When the (001) face of rock-salt SrS [Fm-3m, #225] (12.1-Å-thick slab) is calculated with LDA, the surface energy is 0.59 J/m2.
When the (100) surface of CoPtNi [P4/nmm] (3.9 Å film) is calculated with PBEsol (remark: doubtful), the surface energy is 2.48 J/m2.
We ran PET-OMat-S (machine-learned potential) on the (0001) face of K3P [P63/mmc, #194] (20.3-Å-thick slab) and found that its surface energy is 0.19 J/m2.
When the (100) face of SnZrSr2O6 [P4/mbm, #127] (5.8-Å-thick slab) is calculated with PBE, the surface energy is 0.88 J/m2.
When the (001) face of rock-salt AgBr [Fm-3m, #225] (11.7-Å-thick slab) is calculated with SevenNet-l3i5 (machine-learned potential), the surface energy is 0.09 J/m2.
When the (001) face of δ-TiN (8.4-Å-thick slab) is calculated with PBEsol, the surface energy is 1.57 J/m2.
In the lab, Al2O3 (phase not stated) shows a mean surface energy of 0.905 J/m² (face). When the (0001) face of Al2O3 [P3121, #152] (11.0-Å-thick slab) is calculated with LDA (remark: doubtful: it includes the strain energy of another functional's geometry), the surface energy is 1.63 J/m2.
When the (001) surface of wolframite-type MnMoO4 [P2/c] (5.0 Å film) is calculated with LDA+U (remark: not the ground state; doubtful: it includes the strain energy of another functional's geometry), the surface energy is 1.02 J/m2.
We ran PBEsol on the (010) surface of MoGeSi [Cmmm] (12.1 Å film) (remark: doubtful: it includes the strain energy of another functional's geometry) and found that its surface energy is 2.00 J/m2.
When the (010) face of PbSn2Si [P21/m, #11] (6.7-Å-thick slab) is calculated with PET-MAD-S 1.6 (machine-learned potential), the surface energy is 0.69 J/m2.
When the (001) face of m-HfO2 (10.3-Å-thick slab) is calculated with PBE (remark: doubtful: it includes the strain energy of another functional's geometry), the surface energy is 1.57 J/m2.
When the (110) face of Cu5Ni [P4/mmm, #123] (5.3-Å-thick slab) is calculated with PBEsol, the surface energy is 1.99 J/m2.
When the (100) face of Ni2LaP2 [I4/mmm, #139] (6.0-Å-thick slab) is calculated with LDA, the surface energy is 1.68 J/m2.
We ran PBEsol on the (11-20) face of ordered In0.5Ga0.5P [P3m1, #156] (10.0-Å-thick slab) and found that its surface energy is 0.61 J/m2.
When the (11-20) face of GaIn2P3 [P3m1, #156] (4.1-Å-thick slab) is calculated with r2SCAN, the surface energy is 0.58 J/m2.
When the (100) surface of GeSi2C2Sn [I-4m2] (5.2 Å film) is calculated with PET-MAD-S 1.6 (machine-learned potential), the surface energy is 1.55 J/m2.
We ran PBEsol on the (110) face of AlCoRuNb [P4mm, #99] (4.3-Å-thick slab) and found that its surface energy is 2.10 J/m2.
We ran PET-OMat-S (machine-learned potential) on the (110) surface of Li4BaN2 [I41/amd] (4.1 Å film) and found that its surface energy is 1.00 J/m2.
We ran r2SCAN on the (001) face of B31 NiSi (5.6-Å-thick slab) (remark: doubtful: it includes the strain energy of another functional's geometry) and found that its surface energy is 2.03 J/m2.
When the (11-20) face of W2NbHfC3 [R3m, #160] (4.7-Å-thick slab) is calculated with r2SCAN (remark: doubtful: it includes the strain energy of another functional's geometry), the surface energy is 3.01 J/m2.
We ran PBE on the (100) face of Al2Ga2InSb5 [Imm2, #44] (6.7-Å-thick slab) and found that its surface energy is 0.49 J/m2.
When TaC (phase not stated) is measured, the mean surface energy is 1.29 J/m² (1373 K). When the (110) face of rock-salt TaC (12.6-Å-thick slab) is calculated with LDA (remark: doubtful: it includes the strain energy of another functional's geometry), the surface energy is 3.92 J/m2.
When the (100) face of PbGeSSe [Pmn21, #31] (6.0-Å-thick slab) is calculated with revPBE (remark: doubtful: it includes the strain energy of another functional's geometry), the surface energy is 0.25 J/m2.
We ran vdW-DF-cx on the (11-20) face of CuIr [R-3m, #166] (5.3-Å-thick slab) and found that its surface energy is 3.14 J/m2.